Calculated properties

When undoped O2Pb (β, P42/mnm) is measured, the optical gap is 1.7 eV. According to HISS, a Sr_Pb center in rutile O2Pb (on 1 of 8 sublattice sites) has a computed widest gap near the Fermi level of 0.483 eV, a computed gap between filled and empty levels of 0.000 eV, a net spin moment of the cell of 2 μB and a largest spin moment on one atom of 0.553 μB. At the DFT (r2SCAN) level, a Cu-on-B substitution in cubic BN (1 in 27) shows a lattice constant a of 3.643 Å, a mean distance from the doped site to its 4 nearest neighbours of 1.801 Å and a change in volume per atom of 2.805 %. According to DFT (r2SCAN), CoCu2 (P2/m) has a magnetic moment of 0.60 μB/atom. According to r²SCAN+SOC, a Tl_In center in tetragonal Au3Ca2Ga4In (P-4m2, no. 115) (on 1 of 4 sublattice sites) (remark: doubtful: it includes the strain energy of another functional's geometry) has a substitution energy of 0.63 eV. According to v2-sregTM, tetragonal CuRhSb2Sr (P4/nmm, no. 129) has a computed band gap of 0.00 eV. At the DFT (r2SCAN) level, a V_Y[0] center (site 1 of 3) in rhombohedral CN4Y5 (R-3m, no. 166) (30 atoms per supercell, pure elements as reference) shows a formation energy of 9.02 eV. At the DFT (PBEsol) level, tetragonal BrOY (P4/nmm, no. 129) shows a median energy of the optical transitions of 7.914 eV. According to PBEsol+DMFT, trigonal O6Ru2Sr (P-31m, no. 162) has a largest lasting moment of a d shell in the paramagnet of 0.797 μB, a largest instantaneous moment of a d shell of 1.862 μB and a mass enhancement of the quasiparticles of 1.933. At the hybrid DFT (HSE06) level, tetragonal AuHf4Ir (P4/mmm, no. 123) shows a density of states within about 0.4 eV of the Fermi level of 0.396 states/eV per atom. At the DFT (r2SCAN) level, hexagonal CNb2Ti (10-10) (P6_3/mmc, no. 194) (film thickness 13.3 Å) shows a mean distance to the nearest neighbour of 2.317 Å, a distance between the film's outermost nuclei of 11.88 Å and a shortest distance between two atoms of 2.118 Å. According to r²SCAN+SOC, a V_Ir[0] center (site 3 of 3) in orthorhombic Hf2Ir5Pt (Pbam, no. 55) (32 atoms per supercell, pure elements as reference) (remark: doubtful: it includes the strain energy of another functional's geometry) has a formation energy of 2.95 eV. At the DFT (r2SCAN) level, the (110) surface of Y4Ag3Zn (P4/mmm) (10.1 Å film) shows a surface energy of 1.11 J/m2. At the DFT (r2SCAN) level, tetragonal Al2GaP2Sb (I-4m2, no. 119) shows a lattice constant a of 4.025 Å and a lattice constant c of 17.16 Å. According to hybrid DFT (HSE06), trigonal Br6CdCsY (11-20) (P312, no. 149) (film thickness 3.6 Å) has a computed smallest direct gap of 4.809 eV. At the hybrid DFT (HSE06) level, Mg3Cd2HgTe6 (Cm) shows a volume of 34.5 Å³/atom. According to SCAN, tetragonal AlCuHg2S4 (I-4, no. 82) has a hole mass (harmonic mean over directions) of 0.298 m_e. At the DFT (PBEsol) level, rhombohedral CrLiSe2 (11-20) (R-3m, no. 166) (film thickness 3.7 Å) shows a largest spin moment on one atom of 2.830 μB. At the DFT (r2SCAN) level, a V_Y[0] center in tetragonal Al4IrPt3Y2 (P-4m2, no. 115) (40 atoms per supercell, pure elements as reference) shows a formation energy of 4.18 eV. At the r²SCAN+D3(BJ) level, tetragonal O4S3TeZr4 (I4mm, no. 107) shows a volume of 16.7 Å³/atom. According to DFT (PBEsol), tetragonal Fe5Ir (P4/mmm, no. 123) has a volume of 11.5 Å³/atom. According to SOGGA, trigonal ordered Hf0.5Ti1.5Al (P-3m1, no. 164) has a bulk modulus of 122 GPa. According to r²SCAN+D3(BJ), a V_Sc[0] center (8-fold site) in tetragonal Ag3PdSc4 (P4/mmm, no. 123) (32 atoms per supercell, pure elements as reference) has a formation energy of 2.18 eV. According to r²SCAN+D3(BJ), hexagonal Ga2Mg6Pt (P-62m, no. 189) has a volume of 18.7 Å³/atom. According to DFT (r2SCAN), orthorhombic Ga2N3Sc (Cmc2_1, no. 36) has a lattice constant a of 3.286 Å, a lattice constant b of 17.33 Å and a lattice constant c of 5.171 Å.